How well do first-principles methods describe B2 KCl (Pm-3m)?

Bulk modulus
- calculated, GGA-PBEsol: 22.09 GPa
- calculated, RPBE: 14.63 GPa
- calculated, DFT-LDA: 29.26 GPa
- calculated, GGA-PBE: 19.72 GPa
- calculated, r²SCAN+D3(BJ): 25.02 GPa
- calculated, PET-OMAD-S (machine-learned potential): 21.29 GPa
- calculated, r²SCAN+rVV10: 25.3 GPa
- measured: 28.7 GPa (8-coordinate, high-pressure phase)
- measured: 22.2 GPa (CsCl structure, high-pressure phase, equation-of-state fit extrapolated to zero pressure, high-pressure X-ray diffraction)